Calculated properties

According to PBEsol, Cd₂CaSr (Amm2) (remark: without LO-TO splitting) has a highest optical phonon frequency at Γ of 146 cm^-1.
According to HISS+SOC, As4O5 (P21/m) has a calculated band-gap energy of 3.2 eV.
At the PBEsol level, LuInS2 (P63/mmc) shows an elastic stiffness constant C13 of 29.42 GPa, an elastic stiffness constant C33 of 107.2 GPa, an elastic stiffness constant C44 of 26.58 GPa, an isotropic Poisson ratio (VRH) of 0.253, an aggregate compressional wave velocity VP of 3.763 km s⁻¹ and a polycrystalline shear wave velocity of 2.164 km s⁻¹.
At the r2SCAN level, SnMgCl₆ (R-3) shows a cell volume per atom of 24 Å^3/atom.
According to r2SCAN, Pb₂Cs₂I₂Cl₃Br (Amm2) (remark: doubtful: the cell and its end members may not have kept one structure) has an energy relative to the composition-weighted average of Cs₂Pb₂Cl₅Br and Cs₂Pb₂I₅Br in their Amm2 forms of 6.345 meV per atom.
According to PET-MAD-S 1.6 (machine-learned potential), Nb4Mn (I4/m) (+3% biaxial strain in the (001) plane) has a cell volume per atom of 17 Å^3/atom.
According to RS-DDH, ZnMg₅O₆ (P4/mmm) has a calculated band-gap energy of 5.8 eV.
According to PET-OMat-S (machine-learned potential), AuPt₂Y₂ (Immm) has an incompressibility of 108 GPa.
At the PBEsol level, Mg₄BaGeSi₂ (P4/mmm) (remark: doubtful) shows a bulk resistivity at room temperature of 69 uOhm cm.
According to HSE06+D3(BJ), Hf3SSe2Te3 (P3m1) has a calculated band-gap energy of 0.0 eV.
At the Stillinger-Weber (force field) level, Cd2ZnS3 (P3m1) shows a lowest optical phonon frequency at Γ (imaginary shown as negative) of 78.68 cm^-1.
At the HSE06 level, SrGa4O7 (C2/c) (+1.5% uniaxial strain along [010]) shows a calculated smallest direct gap of 4.320 eV.